At the optPBE-vdW level, a sheet of In5GaSe3S3 (Cm) (1 layer) shows an E_vac − E_VBM of 6.23 eV.
At the DFT (r2SCAN) level, a neutral vanadium monovacancy (v_V) in NbVW (#74) (vs. pure elements, 36 atoms/cell) shows a defect formation enthalpy ΔHf of 3.58 eV.
According to DFT (r2SCAN), a germanium atom occupying a gallium lattice site (Ge_Ga) in LaIr2Ga2 (#139) (site fraction 1/10) has an a-axis length of 4.289 angstrom, a unit-cell edge length c of 10.24 angstrom, a ⟨d⟩ from the doped site to its 5 NNs of 2.496 angstrom and a relative change in volume per atom of -0.022 %.
At the r2SCAN+D4 level, the (311) surface of CaF2 (Fm-3m) (8.2 Å film) shows an E_vac − E_CBM of 1.04 eV.